DFT results

Task: estimate the LDA result for Pb3SnO4 (Pm) (-2% biaxial strain in the (001) plane) (remark: doubtful: the k-points may have missed a band edge, or a crossing of bands).
Answer: electron effective mass 0.28 mₑ

Q: What does PBEsol give for PbB2SnO6 (R-3, rhombohedral)?
A: The electron effective mass is 0.51 mₑ.

Task: estimate the rev-vdW-DF2 result for MnHfO2Br2 (Pmm2) (+2.4% uniaxial strain along [010]) (remark: doubtful).
Answer: electron effective mass 3.75 mₑ

Q: What does LDA give for rhombohedral aluminium carbide?
A: The electron effective mass is 0.34 mₑ.

Q: What does PBE give for HfZrGeO6 (P3m1, trigonal)?
A: The electron effective mass is 1.10 mₑ.

Q: What does rev-vdW-DF2 give for GaBN2 (P-6m2, hexagonal)?
A: The electron effective mass is 0.89 mₑ.

Q: What does PBE give for Pb2HfTiO6 (lead hafnium titanium oxide) (Pmm2, orthorhombic) (remark: doubtful)?
A: The electron effective mass is 1.08 mₑ.

Q: What does LDA give for PbGeO2 (Cm, monoclinic) (remark: doubtful)?
A: The electron effective mass is 0.50 mₑ.

Task: estimate the r2SCAN result for titanium orthosilicate (TiSiO4) (P2, monoclinic) (uniaxially strained by -3.6% along [010], zero transverse strain) (remark: doubtful).
Answer: electron effective mass 1.85 mₑ

Q: What does r2SCAN give for Rb2HgF4 (rubidium mercury fluoride) (I4/mmm, tetragonal) (P = 2 GPa)?
A: The electron effective mass is 0.61 mₑ.

Task: estimate the PBEsol result for lead zirconate titanate 50/50 (Pb2ZrTiO6) (P4/mmm, tetragonal) (P = 2.5 GPa) (remark: doubtful).
Answer: electron effective mass 0.74 mₑ

Q: What does PBE give for Mg3CdHgSSe4 (Pm)?
A: The electron effective mass is 0.11 mₑ.

Q: What does LDA give for ordered Sn0.5Ge0.5O2 (Pmn21, orthorhombic) (uniaxially strained by +1.5% along [100], zero transverse strain)?
A: The electron effective mass is 0.19 mₑ.

Q: What does PBE give for BaSrMgTeO6 (F-43m)?
A: The electron effective mass is 0.34 mₑ.

Task: estimate the PBE result for Hf4Sn2SiGeO16 (Pmmm, orthorhombic).
Answer: electron effective mass 0.35 mₑ

Q: What does PBE+D3(BJ) give for K4AgAuBi2 intermetallic (C2/m, monoclinic)?
A: The electron effective mass is 0.27 mₑ.

Task: estimate the PBE result for Ba2ZrTiO6 (P4mm).
Answer: electron effective mass 0.65 mₑ

Task: estimate the PBE result for CdHgZnS3 (Imm2) (+2.25% shear strain between [001] and [100]).
Answer: electron effective mass 0.08 mₑ

Q: What does revTPSS give for tin(IV) sulfide (SnS2) (I-42d, tetragonal) (remark: doubtful: it relaxed to a cell whose proportions differ from the given one's by over 8%)?
A: The electron effective mass is 0.38 mₑ.

Task: estimate the PBEsol result for KRbY2Cd2As4 (Cm, monoclinic) (+3% biaxial strain parallel to (001), zero out-of-plane strain).
Answer: electron effective mass 0.23 mₑ

Task: estimate the r2SCAN result for SiGe (R3m) (+0.5% biaxial strain in the (11-20) plane) (remark: doubtful).
Answer: electron effective mass 0.27 mₑ

Task: estimate the r2SCAN+D3(BJ) result for phosphorus(III) iodide (PI3) (R-3, rhombohedral).
Answer: electron effective mass 0.79 mₑ

Task: estimate the PBE result for ordered Ge0.5Si0.5O2 (P2, monoclinic) (using the SnSiO4 cell parameters).
Answer: electron effective mass 0.52 mₑ

Q: What does PBEsol give for ordered In0.25Ga0.75N (P3m1, trigonal)?
A: The electron effective mass is 0.11 mₑ.